We ran r2SCAN+rVV10 on P-3c1 Mg4Ta2O9(0001) with a P-3m1 TiTe2(0001) overlayer and found that its minimum distance across the interface d_min is 3.05 Å and its interface dipole potential is -0.01 eV.
We ran r2SCAN+rVV10 with HSE06 band edges on Fm-3m ZrN(100) on F-43m AlAs(110) (remark: this method failed a lab check: a barrier's change between two metals on one substrate) and found that its φBn is 0.86 eV and its φBp is 1.12 eV.
When the Pm-3m Ti3AlC(100)/F-43m ZnSe(110) interface is calculated with r2SCAN+rVV10 with HSE06 band edges (remark: this method failed a lab check: a barrier's change between two metals on one substrate), the φBn is 0.17 eV and the φBp is 2.17 eV.
We ran r2SCAN with HSE06 band edges on a PdGa5/Si(100) Schottky junction (remark: this method failed its lab check) and found that its φBn is 0.60 eV and its φBp is 0.52 eV.